First-principles data

At the mBJ level, ilmenite-type MnSnO3 [R-3] shows a maximum spin magnetic moment on a single atom of 4.533 μ_B.
At the r2SCAN level, Li2Fe3TeO8 [P63mc] shows a maximum spin magnetic moment on a single atom of 4.032 μ_B.
According to revPBE, GeTi2VO8 [Cmm2] (constrained to the HfTi2VO8 lattice) has a maximum spin magnetic moment on a single atom of 0.913 μ_B.
At the PBE+U level, BaGdAuSi3 [Fddd] shows a maximum spin magnetic moment on a single atom of 6.960 μ_B.
At the PBE+U level, Sr2CoTl2O6 [Cmce] shows a maximum spin magnetic moment on a single atom of 2.390 μ_B.
According to HSEsol, cubic perovskite BaRuO3 [Pm-3m] (remark: doubtful) has a maximum spin magnetic moment on a single atom of 1.096 μ_B.
At the PBE+U level, alpha-sodium vanadium trioxide shows a maximum spin magnetic moment on a single atom of 0.000 μ_B.
In experiments on MnCO3 (R-3c), the ordered moment is 5 μB (calcite, for Mn). At the PBEsol level, rhodochrosite (manganous carbonate) shows a maximum spin magnetic moment on a single atom of 4.351 μ_B.